Simulation summary

Task: estimate the PBE result for CrMo [Cmmm] (3 + 3 superlattice).
Answer: mean density of states in a window of roughly ±0.4 eV centred on E_F 0.809 states/eV per atom

Q: What does PBE give for TiSeTe [P3m1]?
A: The mean density of states in a window of roughly ±0.4 eV centred on E_F is 0.430 states/eV per atom.

Q: What does MACE-MPA-0 (machine-learned potential) give for rhombohedral BiAlO3 [R3c, #161]?
A: The volume is 11.6 Å3/atom.

Q: What does PBEsol give for ordered Sc0.5Al0.5N [C2/m, #12]?
A: The computed bandgap is 0.66 eV.

Q: What does PBE+U give for FeSeS [P2/m, #10] (1 + 1 superlattice)?
A: The m_h* (harmonic average over directions) is 0.522 m_e.

Task: estimate the LDA result for PdBrCl [P2/c, #13] (2 + 2 superlattice) (remark: doubtful: the gap is so narrow that the bands may be inverted).
Answer: average electron effective mass 0.63 m_e

Task: estimate the LDA result for TaWN [R-3m, #166] (4 + 4 superlattice).
Answer: heat of formation -0.68 eV atom⁻¹

Q: What does GFN1-xTB (tight binding) give for ordered WS0.5Se1.5 [P3m1, #156]?
A: The volume is 18.3 Å3/atom.

Task: estimate the PBEsol result for LaScAg2O4 [P2/m, #10] (1 + 1 superlattice) (remark: doubtful).
Answer: average electron effective mass 0.57 m_e

Q: What does RPBE give for BaP2 [P6/mmm, #191]?
A: The mean density of states in a window of roughly ±0.4 eV centred on E_F is 0.415 states/eV per atom.

Q: What does LDA give for 1T-SnSSe?
A: The heat of formation is -0.48 eV atom⁻¹.

Task: estimate the HSE06 result for a sheet of MoSeTe (two layers, turned 180°, Se over Mo).
Answer: computed E_g (direct) 1.300 eV

Q: What does PET-MAD-S 1.6 (machine-learned potential) give for LaYCF [R3m, #160] (1 + 1 superlattice)?
A: The volume is 18.1 Å3/atom.

When CdCO3 (R-3c) is measured, the formation enthalpy is -751.87 kJ/mol (298.15 K).
Q: What does PBE+D3(BJ) give for otavite (CdCO3) [R-3c, #167] (remark: doubtful: it includes the strain energy of another functional's geometry)?
A: The heat of formation is -1.36 eV atom⁻¹.

Q: What does r²SCAN+rVV10 give for PtNiCu [P3m1, #156]?
A: The maximum local spin moment is 0.827 Bohr magnetons.

Task: estimate the PBE0@PBE result for a sheet of GaTe (two layers, turned 180°, Te over Ga).
Answer: computed bandgap 1.97 eV